transition-state theory on HSE06-D3(BJ)//r2SCAN+rVV10 predicts that the etch step (*O)SiF3 + Cl(g) → *O• + SiClF3(g) (Cl• breaking the last Si-O back bond, from the Si side; once the site has reacted with 2 HF) on α-cristobalite SiO2(101) at a surface fluorine density of 4.9 nm⁻² (simulation cell with a 1.63 nm² cross-section parallel to the surface) (remark: this method missed its lab check on barriers; semilocal DFT tends to lower or remove radicals' barriers; without the halogen atom's spin-orbit coupling) has a log10(rate/s⁻¹) per free site, from the gas at 1 Torr and 25 °C of -20.7, a log10(rate/s⁻¹) per free site, from the gas at 1 Torr and 250 °C of -10.1 and a log10(rate/s⁻¹) per free site, from the gas at 1 Torr and 600 °C of -4.3.